Calculated properties

Calculations on an O atom (neighbours Zn at 1.84 Å (which has 4 O), Ga at 1.88 Å (5 O), In at 2.14 Å (6 O); 2.32 Å from the defect) at an O vacancy (charge 0; the missing O was bonded to 1 In, 1 Ga and 2 Zn; nearest metals Ga at 1.6 Å, Zn at 1.9 Å, Zn at 2.5 Å, In at 2.5 Å and Ga at 3.5 Å) in amorphous phase of InGaZnO4 (3 K/ps quench) (broadened by 1 eV, energy scale aligned to the experimental peak of ZnO) with r2SCAN with a full core hole (remark: not checked against measurements; a learned potential made the glass) yield a cross section at the 1st of 4 maxima in the O K-edge NEXAFS spectrum of 0.97 Mb, a σ_abs at O K-edge peak 2 of 4 of 0.65 Mb, a photoabsorption cross-section σ at the 3rd of 4 O K-edge peaks of 0.64 Mb and an absolute height of the 4th of 4 oxygen K-edge XAS peaks of 0.52 Mb.